Within transition-state theory on HSE06-D3(BJ)//r2SCAN+rVV10 with a ωB97M-V cluster correction, the etch step (*O)3SiF + FNO(g) → (*O)2SiF2 + *ONO (FNO breaking the Si-O back bond) on a-SiO2 with a surface fluorine concentration of 4.1 at./nm² (reacting Si: initial d(Si-F) = 1.56 Å, d(Si-O) = 1.61, 1.62, 1.64 Å, 1.64 Å bond broken, 1.45 nm² supercell) (remark: r2SCAN+rVV10 missed its lab check on barriers; a lower path may exist; one patch of a glass that a learned potential made; one site of one small amorphous model; the surface is metastable, as it has a lower form) is found to have a log10 of the reaction rate per free site in s⁻¹ from the gas phase at 1 Torr and 25 °C of -7.9, a log10 of the reaction rate per free site in s⁻¹ from the gas phase at 1 Torr and 250 °C of -4.0, a log10 of the reaction rate per free site in s⁻¹ from the gas phase at 1 Torr and 600 °C of -1.7, a log₁₀ of the surface reaction rate constant k (s⁻¹) from the adsorbed state at 25 °C of -0.2 and a log₁₀ of the surface reaction rate constant k (s⁻¹) from the adsorbed state at 250 °C of 5.1.